{"formula": "(101̄4) surface of NiCl₂ with one extra NiCl₂ unit", "case": "added Ni atom (originally bonded to 4 Cl) carrying 2 NH3, 1.44 nm^2 surface supercell", "xc": "r2SCAN+rVV10", "Bader charge on Ni [e]": 1.14, "combined Bader charge of the ligands [e]": 0.24, "outward displacement Δz of the nickel atom [Å]": 0.55, "minimum bond length of the Ni atom to the surface [Å]": 2.32, "number of remaining Ni–surface bonds": 3}
{"formula": "ZrO2", "sg": "Pca21", "case": "Ni on Zr's site", "xc": "r2SCAN", "Bader charge of the Ni atom in charge state +2 [e]": 1.53, "Bader charge of the Ni atom in charge state +1 [e]": 1.57, "Bader charge of the Ni atom in charge state 0 [e]": 1.55, "Bader charge of the Ni atom in charge state -1 [e]": 1.46, "Bader charge of the Ni atom in charge state -2 [e]": 1.33, "Bader charge of the Ni atom in charge state -4 [e]": 0.39}
{"formula": "hexagonal BN", "case": "Ni atom occupying a B lattice site (Ni(B))", "xc": "r2SCAN+rVV10", "remark": "this charge state isn't settled", "Bader charge of the Ni atom in charge state +1 [e]": 1.17, "Bader charge of the Ni atom in charge state 0 [e]": 1.18}